DFT results

AgInSnTe₄ (I4̄, #82) by DFT (r2SCAN) → calculated widest gap in the density of states around EF 0.967 eV, calculated HOMO-LUMO gap 0.967 eV
Ni6Zn2C (Fm-3m), (111) surface, 16.6 Å film by DFT (r2SCAN) → electronic DOS in a window of about ±0.2 eV centered on the Fermi energy 0.428 states/eV per atom
CoFePt (100) surface (I4mm, #107), 5.3 Å film by MS0 (remark: doubtful: it includes the strain energy of another functional's geometry) → γ_surf 2.04 J m⁻²
CoIr₄Ru₄ (100) surface (I4/mmm, #139), 8.0 Å film by DFT (PBEsol) → nearest-neighbor distance averaged over all atoms 2.550 Å, film thickness measured between the outermost atomic centers 6.477 Å, separation of the closest pair of atoms 2.518 Å
Ta2Pd3 (I4/mmm), (110) surface, 4.0 Å film by DFT (r2SCAN) → γ_surf 2.25 J m⁻²
CaCu₂F₈Sr (I4̄, #82) by hybrid DFT (HSE06) (remark: doubtful) → calculated widest gap in the density of states around EF 4.958 eV
C₅NbTa₄ (I4/m, #87) by hybrid DFT (HSE06) → calculated energy band gap 0.00 eV
AlZnZr₂, (100)-oriented slab, about 11 Å thick ({110} on the underlying tetragonal axes), with Ga for the outermost Al by vdW-DF2 → work function Φ 4.05 eV